First-principles data

| formula | space group | system | functional | remark | substitution energy E_sub [eV] |
|---|---|---|---|---|---|
| MoN | P31c, trigonal | Zn replacing Mo (ZnMo) (site 1 of 2), 1 in every 24 substituted | DFT (LDA) | doubtful: it includes the strain energy of another functional's geometry | 2.02 |